When dissociative electron attachment to gas-phase W(CO)5(PH3) producing W(CO)5⁻ and PH3 is calculated with PBE0-D3(BJ)//ωB97X-D3(BJ) (remark: not checked against measurements), the thermochemical threshold at 0 K is -0.52 eV.
We ran r2SCAN meta-GGA on N_{O} in alpha-quartz silicon dioxide (P3221, no. 154) (charge -1, C1 symmetry, local vibrational mode: the only one, an asymmetric Si-N-Si stretch) and found that its fractional contribution of the defect's nitrogen atom to the kinetic energy of the mode is 0.73, its greater of the fractional contributions to the mode kinetic energy from the 2 Si neighbours 1.61 Å away from the N of the defect is 0.09, its squared amplitude of the normalised mass-weighted eigenvector on a Si atom 1.61 Å from the defect N, smaller of 2 such values is 0.09 and its vibration angle of the defect's N atom with respect to the c-axis is 54 deg.
We ran B3LYP-D4/C-PCM with no outer waters on [CrO3Cl2]²⁻ dissolved in water (trigonal-bipyramidal geometry, singlet state) and found that its bond distance R(Cr–Cl) is 2.499 Å and its Cr–O_oxo distance is 1.609 Å.
When Li on Zn's site next to N on O's site in InGaZnO4 (P2/m) (Ga and Zn ordered in rows, charge +1, spin 1/2, on the O site with 2 Ga and 2 Zn at a mean 2.03 Å, about C1 symmetry, nucleus: Zn with 4 O at 1.95 to 2.21 Å, 2.34 Å from the atom with the most spin) is calculated with r²SCAN on HSE06 geometries (remark: this charge is never the stable one; the isotropic part lacks core polarization), the a_iso(⁶⁷Zn) is 6.79 MHz and the b(⁶⁷Zn) (hyperfine convention A∥ = a + 2b) is 4.04 MHz.